Calculated properties

Formula, Case, Functional, Remark, "O 1s binding energy shift without final-state effects, relative to the O average in the defect-free film [eV]", Initial-state ΔBE(O 1s) vs. the same atom without the defect [eV]
non-crystalline In–Ga–Zn oxide with [In]:[Ga]:[Zn] = 3:1:1, "O atom (bonded to 3 In and 1 Zn; 3.95 Å from the defect) at an O vacancy holding one H (charge +1; as H on metal; the missing O was bonded to 3 In and 1 Zn; nearest metals In at 2.1 Å, In at 2.2 Å, Zn at 2.2 Å, In at 2.4 Å and Ga at 2.9 Å)", r2SCAN, "not checked against measurements; a learned potential made the glass; without the cell's charged background, about 0.2 eV higher per unit of positive charge; with the core hole its sign may differ", -0.34, -0.13
non-crystalline In–Ga–Zn oxide with [In]:[Ga]:[Zn] = 2:1:1, "O atom (bonded to 2 Ga and 1 Zn; to 2 Ga and 2 Zn without the defect; 2.27 Å from the defect) at an O vacancy holding two H (charge 0; as two H on metals; the missing O was bonded to 1 In, 2 Ga and 1 Zn; nearest metals Ga at 1.7 Å, Zn at 1.8 Å, In at 2.2 Å, Ga at 3.1 Å and In at 3.7 Å)", r2SCAN, not checked against measurements; a learned potential made the glass; with the core hole its sign may differ, 0.18, -0.13
non-crystalline In–Ga–Zn oxide with [In]:[Ga]:[Zn] = 1:2:1, "O atom (bonded to 2 In and 1 Ga; 2.57 Å from the defect) at an O vacancy holding one H (charge -1; as H on metal; the missing O was bonded to 2 In and 1 Ga; nearest metals Zn at 1.6 Å, Ga at 1.7 Å, In at 2.3 Å, In at 2.5 Å and In at 3.7 Å)", r2SCAN, "not checked against measurements; a learned potential made the glass; metals trap two of the electrons, and in HSE06 such forms are almost never as stable as charge +1; without the cell's charged background, about 0.2 eV higher per unit of positive charge; with the core hole its sign may differ", -0.52, -0.37
amorphous In-Ga mixed oxide with a molar In-to-Ga ratio of 1:2, "O atom (bonded to 3 Ga; 3.56 Å from the defect) at interstitial H (charge -1; as H on metal; nearest metals In at 1.9 Å, In at 2.0 Å, Ga at 3.2 Å, Ga at 3.2 Å and In at 3.5 Å)", r2SCAN, "not checked against measurements; a learned potential made the glass; usually not the lowest form at this charge; includes a lasting rearrangement of the glass; without the cell's charged background, about 0.2 eV higher per unit of positive charge; with the core hole its sign may differ", -0.40, 0.02